Calculated properties

| crystal | symmetry | system | method | remark | result |
|---|---|---|---|---|---|
| Zn2In2O5 | R3m | - | HSE06 | - | lattice constant a 3.429 Å; c 34.24 Å; ρ 6.293 g/cm3; average nearest-neighbor distance 2.015 Å |
| SrBaO4 | C2/m | - | DD-RSH-CAM | - | calculated minimum direct band gap 6.108 eV |
| Al3InS6 | R3, rhombohedral | using the Sc3InS6 cell parameters | PBEsol | doubtful | static dielectric constant ε0 27.8 |
| BaBi2O3S3 | Cm, monoclinic | - | PBEsol | - | B0 54 GPa |
| Br2GeI | C2/m, monoclinic | - | PET-OMat-S+D3(BJ) (machine-learned potential) | - | atomic volume 38.0 Å³ per atom |
| BiBrCa2 | R-3m, rhombohedral | under uniaxial strain of +1% in the [0001] direction | HSE06 | without LO-TO splitting | highest Γ-point phonon frequency 200 cm⁻¹ |
| B2 CoFe | Pm-3m | +2.4% biaxial strain in the (110) plane | HISS | without LO-TO splitting | highest Γ-point phonon frequency 289 cm⁻¹ |
| Al5N2PSb2 | Imm2, orthorhombic | - | optB86b-vdW | doubtful: it includes the strain energy of another functional's geometry | ΔHf -0.40 eV atom⁻¹ |